Calculated properties

We ran LC-ωPBE-D3(BJ)/SMD//B3LYP-D4 on Sn–O bond scission in Sn(OH)3-OSn(OH)3, a molecular model of SnO2, via acidic hydrolysis with H3O⁺ in water (no further explicit waters, etchant at 1 mol/L, hydrolysis) (remark: this method missed its lab check; includes the metal's uptake of water; the metal may hold too few waters; with so few waters the separated reactants lie too high, so the etchant seems too reactive; forms with a further bridge, which can be much lower, were left out) and found that its Gibbs free energy of the reactant complex relative to the separated reactants at 25 °C is -61.4 kJ/mol, its Gibbs energy of the transition state relative to the separated reactants (Sn-O breaks and H transfer, 25 °C) is -10.4 kJ/mol and its relative free energy of the product complex (PC) at 25 °C, with the sum of the isolated reactants set to zero is -17.7 kJ/mol.
We ran PBE0-D3(BJ)/SMD//B3LYP-D4 on hydrolysis of SiF3–OSiH3 (a cluster mimicking SiO2) at the Si–O bond promoted by HF(aq) (3 further explicit waters, etchant at 1 mol/L, associative path) (remark: this method missed its lab check) and found that its Gibbs free energy of the reactant complex relative to the separated reactants at 25 °C is 29.7 kJ/mol, its ΔG‡(TS1) vs. separated reactants (Si–O formation, 25 °C) is 39.8 kJ/mol, its Gibbs free energy of the first intermediate (adduct) relative to the separated reactants at 25 °C is 17.6 kJ/mol, its Gibbs free energy change from the isolated reactants to the second transition state (involving 2 H transfers) at 25 °C is 26.5 kJ/mol, its Gibbs free energy of the second intermediate (adduct) relative to the separated reactants at 25 °C is 17.5 kJ/mol and its free energy of adduct intermediate IM3 with respect to the isolated reactants at 25 °C is 39.0 kJ/mol.
When the aqueous cleavage of the Si-N bond of Si(OH)-NH at a corner of the cage Si4(NH)6, whose other corners bear H (a cluster model of silicon nitride) by HF2⁻ (3 further explicit waters, etchant at 1 mol/L, direct path with no adduct) is calculated with PBE0-D3(BJ)/SMD//B3LYP-D4 (remark: this method missed its lab check), the Gibbs free energy of the reactant complex relative to the separated reactants at 25 °C is 6.1 kJ/mol, the Gibbs free energy of the transition state (Si–F formation, Si–N cleavage) relative to the separated reactants at 25 °C is 35.8 kJ/mol and the relative free energy of the product complex (PC) at 25 °C, with the sum of the isolated reactants set to zero is -99.0 kJ/mol.
We ran DLPNO-CCSD(T)/CBS//B3LYP-D4 plus ωB97M-V/SMD solvation on the cleavage of the Si–O bond by aqueous F⁻ in the Si(OH)3-OSiH3 cluster model of SiO2 (4 further explicit waters, etchant at 1 mol/L, associative path) (remark: this method missed its lab check) and found that its Gibbs free energy of the reactant complex relative to the separated reactants at 25 °C is 13.1 kJ/mol, its ΔG‡(TS1) vs. separated reactants (Si–F formation, 25 °C) is 41.6 kJ/mol, its ΔG(separated reactants → intermediate adduct) at 25 °C is 22.4 kJ/mol, its Gibbs energy at 25 °C of the second transition state, where the silicon–oxygen bond breaks, referenced to infinitely separated reactants is 59.7 kJ/mol and its relative free energy of the product complex (PC) at 25 °C, with the sum of the isolated reactants set to zero is 25.3 kJ/mol.
When the aqueous cleavage of the Si-Ge bond of SiH(GeH3)(OH)-GeH3 (a cluster model of SiGe) by water (3 further explicit waters, in pure water, direct path with no adduct) is calculated with PBE0-D3(BJ)/SMD//B3LYP-D4 (remark: this method missed its lab check), the Gibbs free energy of the reactant complex relative to the separated reactants at 25 °C is 7.3 kJ/mol, the G_rel(TS1) for Si-O formation, Si-Ge scission and H transfer (T = 25 °C, separated reactants = 0) is 81.9 kJ/mol, the G(intermediate) − G(separated reactants) at 25 °C (bond broken, new group on the center) is 64.6 kJ/mol and the relative free energy of the product complex (PC) at 25 °C, with the sum of the isolated reactants set to zero is -55.1 kJ/mol.
We ran ωB97M-V/C-PCM//B3LYP-D4 on the aqueous cleavage of the Si-Ge bond of Si(OSiH3)2(GeH3)-GeH3 (a cluster model of SiGe under its native oxide) by F⁻ (3 further explicit waters, etchant at 1 mol/L, associative path) (remark: this method missed its lab check) and found that its Gibbs free energy of the reactant complex relative to the separated reactants at 25 °C is 50.3 kJ/mol, its Gibbs free energy of the first intermediate (adduct) relative to the separated reactants at 25 °C is 16.6 kJ/mol, its Gibbs energy at 25 °C of the second transition state, where the silicon–germanium bond breaks, referenced to infinitely separated reactants is 31.1 kJ/mol, its relative free energy of the bond-cleaved second intermediate bearing a new group on its center (25 °C, sum of isolated reactants set to zero) is 13.8 kJ/mol, its relative free energy ΔG of the bond-cleaved intermediate Int3 bearing a new group on the centre at 25 °C (separated reactants taken as zero) is 24.3 kJ/mol and its relative free energy of the product complex (PC) at 25 °C, with the sum of the isolated reactants set to zero is -82.0 kJ/mol.
When the oxidation of the Si-Si bond in the silicon cluster model Si(OH)3-SiH3 by H2O2 in aqueous solution (1 further explicit water, etchant at 1 mol/L, multistep oxidation) is calculated with LC-ωPBE-D3(BJ)/SMD//B3LYP-D4 (remark: this method missed its lab check), the Gibbs free energy of the reactant complex relative to the separated reactants at 25 °C is 27.2 kJ/mol, the free energy of activation from the separated reactants to the first transition state at 25 °C (Si–O bond formation with 2 hydrogen transfers) is 113.6 kJ/mol, the ΔG(separated reactants → intermediate adduct) at 25 °C is 60.6 kJ/mol, the free energy of the second transition state (Si–O bond forming, Si–Si and O–O bonds breaking, hydrogen transfer) with respect to the isolated reactants at 25 °C is 117.3 kJ/mol and the relative free energy of the product complex (PC) at 25 °C, with the sum of the isolated reactants set to zero is -519.9 kJ/mol.
We ran PBE0-D3(BJ)/SMD//B3LYP-D4 on the aqueous In(OH)2(H2O)-OIn(OH)2(H2O) + OH⁻ reaction (In–O cleavage, In2O3 cluster model) (3 further explicit waters, etchant at 1 mol/L, hydrolysis) (remark: this method missed its lab check; includes the metal's uptake of water; the metal may hold too few waters; forms with a further bridge, which can be much lower, were left out) and found that its Gibbs free energy of the reactant complex relative to the separated reactants at 25 °C is -50.1 kJ/mol, its ΔG_TS relative to the free reactants for In–O bond scission at 25 °C is -28.9 kJ/mol and its relative free energy of the product complex (PC) at 25 °C, with the sum of the isolated reactants set to zero is -37.0 kJ/mol.
When water attack on cluster-modeled GaSb (Ga(OH)2(H2O)-SbH2) with Ga-Sb bond rupture in aqueous solution (3 further explicit waters, in pure water, hydrolysis) is calculated with ωB97M-V/SMD//B3LYP-D4 (remark: this method missed its lab check; includes the metal's uptake of water; the metal may hold too few waters), the Gibbs free energy of the reactant complex relative to the separated reactants at 25 °C is -3.2 kJ/mol, the Gibbs free energy of the first transition state (H transfer) relative to the separated reactants at 25 °C is 100.6 kJ/mol, the G_rel of the intermediate (bond retained, no new ligand but H₂O on the metal, T = 25 °C, isolated reactants as zero) is 52.7 kJ/mol, the Gibbs energy of the second transition state relative to the separated reactants (Ga-O forms and Ga-Sb breaks, 25 °C) is 60.2 kJ/mol and the relative free energy of the product complex (PC) at 25 °C, with the sum of the isolated reactants set to zero is 9.5 kJ/mol.
When Si–C bond cleavage in the SiC or SiCO cluster model Si(OH)3-CH2SiH3 by HF in aqueous solution (2 further explicit waters, etchant at 1 mol/L, dissociative path) is calculated with ωB97M-V/SMD//B3LYP-D4 (remark: this method missed its lab check), the Gibbs free energy of the reactant complex relative to the separated reactants at 25 °C is 21.3 kJ/mol, the Gibbs energy of the first transition state relative to the separated reactants (Si-C breaks and 2 H transfers, 25 °C) is 160.3 kJ/mol, the G_rel of the intermediate (bond cleaved without replacement, T = 25 °C, isolated reactants as zero) is 123.3 kJ/mol, the Gibbs energy at 25 °C of the 2nd TS (Si–F bond formation, 2 hydrogen transfers) minus that of the separated reactants is 143.1 kJ/mol and the relative free energy of the product complex (PC) at 25 °C, with the sum of the isolated reactants set to zero is -84.9 kJ/mol.
When the cleavage of the Si–Ge bond by aqueous F⁻ in the SiH(GeH3)(SiH3)-GeH3 cluster model of SiGe (3 further explicit waters, etchant at 1 mol/L, associative path) is calculated with r2SCAN-D4/SMD//B3LYP-D4 (remark: this method missed its lab check), the Gibbs free energy of the reactant complex relative to the separated reactants at 25 °C is 34.2 kJ/mol, the ΔG‡(TS1) vs. separated reactants (Si–F formation, 25 °C) is 56.8 kJ/mol, the Gibbs free energy of the first intermediate (adduct) relative to the separated reactants at 25 °C is 51.2 kJ/mol, the relative free energy of the bond-cleaved second intermediate bearing a new group on its center (25 °C, sum of isolated reactants set to zero) is 78.0 kJ/mol, the ΔG‡ of TS3 for Si–O formation with H transfer at 25 °C, measured from the separated reactants is 90.9 kJ/mol and the relative free energy of the product complex (PC) at 25 °C, with the sum of the isolated reactants set to zero is -2.1 kJ/mol.
We ran r2SCAN-D4/SMD//B3LYP-D4 on the aqueous cleavage of the Zn-O bond of Zn(OH)(H2O)2-OGa(OH)2(H2O) (a cluster model of an oxide of In, Ga, Zn or Sn, such as IGZO or ITO) by HF (3 further explicit waters, etchant at 1 mol/L, a path on which the metal first binds the new group) (remark: this method missed its lab check; includes the metal's uptake of water; the metal may hold too few waters; forms with a further bridge, which can be much lower, were left out) and found that its Gibbs free energy of the reactant complex relative to the separated reactants at 25 °C is -31.7 kJ/mol, its ΔG‡(TS1) vs. separated reactants (Zn–F formation, 25 °C) is -19.1 kJ/mol, its Gibbs free energy change from the separated reactants to the bond-intact intermediate bearing a new non-water ligand on the metal center at 25 °C is -37.2 kJ/mol, its Gibbs energy at 25 °C of the second transition state, where the zinc–oxygen bond breaks, referenced to infinitely separated reactants is -13.4 kJ/mol and its relative free energy of the product complex (PC) at 25 °C, with the sum of the isolated reactants set to zero is -32.8 kJ/mol.
When aqueous-phase Sc–O bond scission by HF + H3O⁺ in the Sc2O3 model cluster Sc(OH)2(H2O)-OSc(OH)2(H2O) (3 further explicit waters, etchant at 1 mol/L, its parts already together, a path on which the metal first binds the new group) is calculated with LC-ωPBE-D3(BJ)/SMD//B3LYP-D4 (remark: this method missed its lab check; includes the metal's uptake of water; the metal may hold too few waters; forms with a further bridge, which can be much lower, were left out), the Gibbs free energy of the reactant complex relative to the separated reactants at 25 °C is -138.9 kJ/mol, the ΔG‡(TS1) vs. separated reactants (Sc–F formation, 25 °C) is -97.7 kJ/mol, the Gibbs free energy change from the separated reactants to the bond-intact intermediate bearing a new non-water ligand on the metal center at 25 °C is -173.9 kJ/mol, the Gibbs energy at 25 °C of the second transition state, where the scandium–oxygen bond breaks, referenced to infinitely separated reactants is -118.9 kJ/mol and the relative free energy of the product complex (PC) at 25 °C, with the sum of the isolated reactants set to zero is -131.5 kJ/mol.
When HF2⁻-induced B–O cleavage of the anionic cluster [B(OH)F2-OSiH3]⁻ (a borosilicate glass model) in water (3 further explicit waters, etchant at 1 mol/L, dissociative path) is calculated with PBE0-D3(BJ)/SMD//B3LYP-D4 (remark: this method missed its lab check; continuum solvation is poor at so high a charge), the Gibbs free energy of the reactant complex relative to the separated reactants at 25 °C is 23.9 kJ/mol, the G_rel of the intermediate (bond cleaved without replacement, T = 25 °C, isolated reactants as zero) is 80.3 kJ/mol and the relative free energy of the product complex (PC) at 25 °C, with the sum of the isolated reactants set to zero is 13.6 kJ/mol.
We ran PBE0-D3(BJ)/SMD//B3LYP-D4 on Ge–Ge bond scission in the Ge model cluster GeH(GeH3)F–GeH3 by F⁻(aq) (3 further explicit waters, etchant at 1 mol/L, associative path) (remark: this method missed its lab check) and found that its Gibbs free energy of the reactant complex relative to the separated reactants at 25 °C is 37.6 kJ/mol, its Gibbs free energy of the first intermediate (adduct) relative to the separated reactants at 25 °C is 26.5 kJ/mol, its free energy of the H-transfer transition state TS3 relative to the isolated reactants at 25 °C is 129.6 kJ/mol and its relative free energy of the product complex (PC) at 25 °C, with the sum of the isolated reactants set to zero is 31.8 kJ/mol.
When the aqueous cleavage of the Si-Si bond of SiH(OSiH3)(SiH3)-SiH3 (a cluster model of silicon's native oxide) by HF (3 further explicit waters, etchant at 1 mol/L, associative path) is calculated with DLPNO-CCSD(T)/CBS//B3LYP-D4 plus ωB97M-V/SMD solvation (remark: this method missed its lab check), the Gibbs free energy of the reactant complex relative to the separated reactants at 25 °C is 33.2 kJ/mol, the free energy of activation from the separated reactants to the first transition state at 25 °C (Si–F bond formation with 2 hydrogen transfers) is 70.9 kJ/mol, the ΔG(separated reactants → intermediate adduct) at 25 °C is 58.1 kJ/mol, the Gibbs free energy of TS2 (Si–Si cleavage with 2 H transfers) relative to the separated reactants at 25 °C is 104.8 kJ/mol and the relative free energy of the product complex (PC) at 25 °C, with the sum of the isolated reactants set to zero is -76.2 kJ/mol.
When the cleavage of the Ge–O bond by H2O2 (O–O bond retained) in water for the GeCl3-OGeH3 cluster model of GeO2 (3 further explicit waters, etchant at 1 mol/L, associative path) is calculated with r2SCAN-D4/SMD//B3LYP-D4 (remark: this method missed its lab check), the Gibbs free energy of the reactant complex relative to the separated reactants at 25 °C is 29.2 kJ/mol, the ΔG‡(TS1) vs. separated reactants (Ge–O formation, 25 °C) is 45.9 kJ/mol, the Gibbs free energy of the first intermediate (adduct) relative to the separated reactants at 25 °C is 24.3 kJ/mol, the Gibbs free energy change from the isolated reactants to the second transition state (hydrogen transfer) at 25 °C is 33.5 kJ/mol, the Gibbs free energy of the second intermediate (adduct) relative to the separated reactants at 25 °C is 30.9 kJ/mol and the free energy of the H-transfer transition state TS3 relative to the isolated reactants at 25 °C is 32.7 kJ/mol.
We ran ωB97M-V/SMD//B3LYP-D4 on the aqueous cleavage of the Si-N bond of Si(NH2)3-NHSiH3 (a cluster model of silicon nitride) by NH2OH (by its O) (3 further explicit waters, etchant at 1 mol/L, associative path) (remark: this method missed its lab check) and found that its Gibbs free energy of the reactant complex relative to the separated reactants at 25 °C is 14.9 kJ/mol, its Gibbs free energy of the first transition state (Si-O bond formation and H transfer) relative to the separated reactants at 25 °C is 71.0 kJ/mol, its Gibbs free energy of the first intermediate (adduct) relative to the separated reactants at 25 °C is 0.8 kJ/mol, its Gibbs free energy of the second intermediate (adduct) relative to the separated reactants at 25 °C is 54.8 kJ/mol, its free energy of the third transition state (Si-N bond breaking with hydrogen transfer) with respect to the isolated reactants at 25 °C is 60.5 kJ/mol and its relative free energy of the product complex (PC) at 25 °C, with the sum of the isolated reactants set to zero is -24.9 kJ/mol.
We ran ωB97M-V/SMD//B3LYP-D4 on Ge–Ge bond scission in the Ge model cluster GeH2F–GeH3 by F⁻(aq) (3 further explicit waters, etchant at 1 mol/L, direct path with no adduct) (remark: this method missed its lab check) and found that its Gibbs free energy of the reactant complex relative to the separated reactants at 25 °C is 38.4 kJ/mol, its Gibbs energy of the first transition state relative to the separated reactants (Ge-F forms, Ge-O forms and Ge-Ge breaks, 25 °C) is 122.7 kJ/mol, its G(intermediate) − G(separated reactants) at 25 °C (bond broken, new group on the center) is 115.0 kJ/mol, its Gibbs free energy change from the isolated reactants to the second transition state (hydrogen transfer) at 25 °C is 126.6 kJ/mol and its relative free energy of the product complex (PC) at 25 °C, with the sum of the isolated reactants set to zero is 11.5 kJ/mol.
When the cleavage of the Ge–O bond by H2O2 (O–O bond retained) in water for the GeCl2(OH)-OGeH3 cluster model of GeO2 (3 further explicit waters, etchant at 1 mol/L, associative path) is calculated with ωB97M-V/C-PCM//B3LYP-D4 (remark: this method missed its lab check), the Gibbs free energy of the reactant complex relative to the separated reactants at 25 °C is 22.1 kJ/mol, the Gibbs free energy of the first intermediate (adduct) relative to the separated reactants at 25 °C is 42.1 kJ/mol, the Gibbs free energy of the second intermediate (adduct) relative to the separated reactants at 25 °C is 32.8 kJ/mol, the free energy at 25 °C of the third activated complex (cleavage of the Ge-O bond) with the separated reactants taken as zero is 51.3 kJ/mol and the relative free energy of the product complex (PC) at 25 °C, with the sum of the isolated reactants set to zero is 35.8 kJ/mol.
We ran ωB97M-V/C-PCM//B3LYP-D4 on ethylenediamine-mediated hydrolysis of the Si–O linkage in the SiO2 model compound SiF3-OSi(OH)3 under aqueous conditions (3 further explicit waters, etchant at 1 mol/L, associative path) (remark: this method missed its lab check) and found that its Gibbs free energy of the reactant complex relative to the separated reactants at 25 °C is -3.9 kJ/mol, its ΔG‡(TS1) vs. separated reactants (Si–O formation, 25 °C) is 6.9 kJ/mol, its Gibbs free energy of the first intermediate (adduct) relative to the separated reactants at 25 °C is -5.3 kJ/mol, its Gibbs free energy change from the isolated reactants to the second transition state (involving 2 H transfers) at 25 °C is 1.1 kJ/mol, its Gibbs free energy of the second intermediate (adduct) relative to the separated reactants at 25 °C is -62.0 kJ/mol and its ΔG‡ of TS3 for Si–O formation with H transfer at 25 °C, measured from the separated reactants is -26.2 kJ/mol.
When SiCl2(OH)-Cl + H3O⁺(aq) (acid hydrolysis, Si–Cl cleavage) (3 further explicit waters, etchant at 1 mol/L, associative path) is calculated with LC-ωPBE-D3(BJ)/SMD//B3LYP-D4 (remark: this method missed its lab check; probably too high, as the hydronium must stay beside the bond), the Gibbs free energy of the reactant complex relative to the separated reactants at 25 °C is 32.7 kJ/mol, the ΔG‡(TS1) vs. separated reactants (Si–O formation, 25 °C) is 74.6 kJ/mol, the Gibbs free energy of the first intermediate (adduct) relative to the separated reactants at 25 °C is 72.5 kJ/mol, the Gibbs free energy of the second intermediate (adduct) relative to the separated reactants at 25 °C is 66.1 kJ/mol, the free energy at 25 °C of the third activated complex (cleavage of the Si-Cl bond) with the separated reactants taken as zero is 73.6 kJ/mol and the relative free energy of the product complex (PC) at 25 °C, with the sum of the isolated reactants set to zero is 33.4 kJ/mol.
We ran r2SCAN-D4/SMD//B3LYP-D4 on the cleavage of the In–O bond by H2O2 (O–O bond retained) in water for the In(OH)F(H2O)-OIn(OH)2(H2O) cluster model of In2O3 (3 further explicit waters, etchant at 1 mol/L, a path on which the metal first binds the new group) (remark: this method missed its lab check; includes the metal's uptake of water; the metal may hold too few waters; forms with a further bridge, which can be much lower, were left out) and found that its Gibbs free energy of the reactant complex relative to the separated reactants at 25 °C is -55.7 kJ/mol, its ΔG‡(TS1) vs. separated reactants (In–O formation, 25 °C) is -22.3 kJ/mol, its Gibbs energy change at 25 °C from the separated reactants to the first intermediate (bond uncleaved, metal bearing a new group other than water) is -51.7 kJ/mol, its G_rel of intermediate 2 after coordination of a new non-water ligand to the metal and before bond cleavage (25 °C, reference: separated reactants) is -63.5 kJ/mol, its free energy of the third transition state (In-O bond breaking with hydrogen transfer) with respect to the isolated reactants at 25 °C is -17.8 kJ/mol and its relative free energy of the product complex (PC) at 25 °C, with the sum of the isolated reactants set to zero is -38.0 kJ/mol.
When the Ge–Si bond-breaking reaction of the SiGe model cluster Ge(SiH3)(OH)2-SiH3 with HF and HCl in water (3 further explicit waters, etchant at 1 mol/L, its parts already together, associative path) is calculated with ωB97M-V/SMD//B3LYP-D4 (remark: this method missed its lab check), the Gibbs free energy of the reactant complex relative to the separated reactants at 25 °C is 6.7 kJ/mol, the Gibbs free energy of the first transition state (Ge-F bond formation and H transfer) relative to the separated reactants at 25 °C is 17.1 kJ/mol, the ΔG(separated reactants → intermediate adduct) at 25 °C is -4.7 kJ/mol, the free energy of the second transition state (Ge–Si bond breaking and hydrogen transfer) with respect to the isolated reactants at 25 °C is 150.6 kJ/mol and the relative free energy of the product complex (PC) at 25 °C, with the sum of the isolated reactants set to zero is -30.8 kJ/mol.